Calculated properties

HSE06 hybrid DFT predicts that W on Zr's site in monoclinic ZrO2 [P21/c] (remark: this charge state isn't settled) has a shortest W–O bond length, q = -3 of 2.04 Å, a distance of the W atom from the lattice site, charge -3 of 0.65 Å, a shortest W–O bond length, q = -4 of 2.07 Å and a distance of the W atom from the lattice site, charge -4 of 0.67 Å.